Computed values

Q: What does optB88-vdW//rev-vdW-DF2 give for N,N'-dimethylacetamidinate on NiSi(111) with mixed Ni–Si termination (1.16 nm² cell, Me-amd: N,N'-dimethylacetamidinate) (remark: not checked against measurements)?
A: The average formation energy ΔE_form per adsorbed species at 0.9 adsorbates/nm², with gaseous CH4, NH3 and H2 as references is 2.26 eV, the average formation energy ΔE_form per adsorbed species at 1.7 adsorbates/nm², with gaseous CH4, NH3 and H2 as references is 2.40 eV, the average formation energy ΔE_form per adsorbed species at 2.6 adsorbates/nm², with gaseous CH4, NH3 and H2 as references is 2.44 eV and the average formation energy ΔE_form per adsorbed species at 3.5 adsorbates/nm², with gaseous CH4, NH3 and H2 as references is 2.83 eV.

Task: estimate the ωB97M-V/SMD//B3LYP-D4 result for the second transition state in the aqueous cleavage of the Si-N bond of Si(NHSiH3)2F-NHSiH3 (a cluster model of silicon nitride) by water (3 further explicit waters, in pure water, associative path; at this point: 3 H transfers).
Answer: Wiberg bond index (WBI) for the Si-N bond to the departing group 0.66, partial charge on the central Si from IAO population analysis 1.77 e and q_IAO(leaving N) -1.16 e

Q: What does DFT-HSE06 give for a near-interface hydrogen interstitial in SiO2/4H-SiC(1-100) (2.9 Å into the 4H-SiC from interface 1, bonded to 1 C + 1 Si at charge +1, bonded to 3 Si at charge -1) (remark: one site in one model; shallow levels aren't counted; its depth differs with its charge)?
A: The equilibrium defect charge at E_F − E_V = 0, referenced to the 4H-SiC valence band is 1 e and the stable charge state for E_F at the 4H-SiC conduction band minimum is -1 e.

Task: estimate the r2SCAN on r2SCAN+rVV10 geometries result for a C atom (bonded to 3 H and C) of intact adsorbed BuSH on dried a-SiO2 slab with a free OH coverage of 1.4 nm⁻² and strained Si exposed at the surface (coverage 0.69 per nm²) (remark: one small patch, and a learned potential made the glass; the surface is metastable, as it has a lower form).
Answer: Bader effective charge of carbon in the ground state 0.01 e, C Bader charge (core-hole state, incl. hole charge) -1.10 e and ΔN_Bader of the adsorbate (core-hole state minus ground state, overestimates charge transfer) 0.06

Task: estimate the DFT-r2SCAN result for interstitial H at the coincidence interface of RuAl(110) with Ta-terminated WC-type TaN(0001) (one solute atom per 1.51 nm², matched at 6:10 surface cells, rotated by 24.7°, TaN strained by 1.6% and -0.5%) (remark: this method missed its lab check; an idealized interface, with no sites tried inside the TaN; its electronic state is unsure; the host has moments that may be an artifact; the conductor would break within itself first).
Answer: Rice-Wang strengthening energy per solute atom (positive = strengthening, negative = embrittling), solute remaining on the RuAl surface -0.70 eV and solute-induced change in the work of separation per unit area, with the solute left on the RuAl fracture surface -0.07 J m⁻²

Task: estimate the r2SCAN+rVV10//rev-vdW-DF2 result for the reaction Ti(CH3CH(CH3)O)4(NH3)* → Ti(CH3CH(CH3)O)3(NH3)* + CH3CH(CH3)O* on N/Ti-terminated TiN(100) (remark: this method puts whole depositions too far uphill).
Answer: ΔE of reaction with adsorbates at infinite separation 0.94 eV

Task: estimate the HSE06 on r2SCAN+rVV10 geometries result for scandium-doped zinc blende GaN, 50 at.% on the cation sublattice (stress-free, one quasi-random Ga24Sc24N48 cell) (remark: not checked against measurements).
Answer: total energy relative to the wurtzite structure 100.0 meV per formula unit

Q: What does HSE06-D3(BJ)//r2SCAN+rVV10 give for CF3C2H4SH adsorbed on amorphous Si3N4 with 4.3 NH2 and 4.3 NH per nm² (1.16 nm² cell) (remark: not checked against measurements; one patch of a glass that a learned potential made; the slab has a lower form)?
A: The ΔE_ads for the molecularly adsorbed state (negative = stable) is -0.86 eV.

Q: What does optB88-vdW//rev-vdW-DF2 give for the reaction Si(CH3)(N(C(CH3)(NCH3))(CH3))* → SiN(C(CH3)(NCH3))(CH3)* + CH3* on Cu(111) (remark: not checked against measurements)?
A: The ΔE of reaction with adsorbates at infinite separation is 0.98 eV.

Q: What does non-spin-polarized r2SCAN+rVV10//rev-vdW-DF2 in VASP give for the reaction CH2C(C)O* → CHC(C)O* + H* on Rh(211) (remark: the same calculation in rev-vdW-DF2 missed its lab check; these minima needn't be the lowest)?
A: The forward reaction barrier relative to the local minimum directly before the TS is 0.262 eV and the reverse barrier height measured from the first local minimum past the saddle point is 0.685 eV.

Task: estimate the rev-vdW-DF2 result for one Sb atom replacing one Al atom 4.0 Å under the Al-terminated (110) face of Al3Ta (remark: this method missed its lab check on pure metals).
Answer: E_form(Sb_Al) with respect to SbH3(g) − 3/2 H2(g) and solid Al 0.43 eV

Q: What does r2SCAN+rVV10 give for a full inhibitor layer of aniline (bound by aniline → C6H6N* + H*, opening a bond of the surface) on OH- and H-passivated Si(100)-(2×1) with one of each on every dimer and the OH groups lined up on a single side of the row (1.18 nm² cell, 2.5 molecules per nm²) (remark: this method missed its lab check on layers' densities and losses; this layer may not form)?
A: The mean reaction energy per molecule is -0.83 eV and the reaction energy for reinstating the most weakly bound molecule in the layer is -0.62 eV.